Calculated properties

At the GW (G0W0@r2SCAN) level, Sr3GeO (Pnma) (remark: doubtful: the k-mesh, or the interpolation on it, may be too coarse) shows a calculated energy gap of 0.92 eV. At the r2SCAN+rVV10 level, LuZrFeGe2 (C2/m) shows a calculated energy gap of 0.00 eV. At the M06-SX level, Te2Se (R3m, no. 160) (at 1 GPa) shows a calculated energy gap of 0.92 eV. At the HSE06+D3(BJ) level, C9H3BCl4F2N2 (P-1, no. 2) (at 3 GPa) shows a calculated energy gap of 2.06 eV. At the LDA+U level, AgSc2AlO5 (P3m1, no. 156) shows a calculated energy gap of 0.45 eV. At the GGA-PBEsol level, MnAl2Ge (Cmcm, no. 63) (spins ferromagnetic) shows a calculated energy gap of 0.00 eV. According to vdW-DF2, Sn3PtS8 (P-3m1, no. 164) has a calculated energy gap of 0.59 eV. According to HSE, MgZrGa6 (Cm, no. 8) has a calculated energy gap of 0.00 eV. At the GGA-PBEsol level, SbInF6 (R-3, no. 148) (-1.5% biaxial strain in the (0001) plane) shows a calculated energy gap of 2.97 eV. According to OFR2, Na4GaI5 (C2/m) has a calculated energy gap of 3.23 eV. According to HSEsol, Ag2Zn3Al3 (R32, no. 155) has a calculated energy gap of 0.00 eV. According to DFT-LDA, TiGeO4 (P2_1/c, no. 14) has a calculated energy gap of 1.38 eV. According to r²SCAN, Sc4AsS4 (C2/m) has a calculated energy gap of 0.00 eV. According to r²SCAN, TlPbI2Br (Pmmm) (at 0.5 GPa) has a calculated energy gap of 1.16 eV. At the SOGGA level, Ag4In3 (I4/mmm, no. 139) (at 10 GPa) shows a calculated energy gap of 0.00 eV. According to TPSS, Pb3SiC (Ima2, no. 46) has a calculated energy gap of 0.00 eV. At the HSE level, CaCdPH (P6_3mc, no. 186) (+1% biaxial strain in the (0001) plane) shows a calculated energy gap of 1.93 eV. According to r²SCAN, 21R-SiC (+6.75% shear strain between [1-100] and [11-20]) has a calculated energy gap of 1.54 eV. As measured, unstrained SiC (21R, R3m) has a band gap of 2.86 eV (exciton energy gap, at 4.2 or 6 K). At the sX-LDA level, CaCe2O4 (Fd-3m, no. 227) shows a calculated energy gap of 4.43 eV. At the HSE level, Ag2YGaGeO6 (C2, no. 5) shows a calculated energy gap of 2.68 eV. According to HSE, Al7N5As2 (R3m, no. 160) has a calculated energy gap of 0.00 eV. At the BEEF-vdW level, Hg3ZnS4 (Amm2, no. 38) (Ima2 order) (remark: doubtful: the gap is so narrow that the bands may be crossed or inverted) shows a calculated energy gap of 0.06 eV. According to HSE, Ni3CuAl2 (P3m1, no. 156) (-2.4% biaxial strain in the (11-20) plane) has a calculated energy gap of 0.00 eV. According to HSE06+D3(BJ), TaSn2S6 (R-3, no. 148) has a calculated energy gap of 0.00 eV.